First-principles data

DFT-r2SCAN gives Pd<sub>5</sub>CaAs<sub>2</sub> in Immm, orthorhombic a heat of formation of -0.6 eV/atom.
DFT-r2SCAN predicts that Mo6Ni6C in Fd-3m has a heat of formation of -0.1 eV/atom.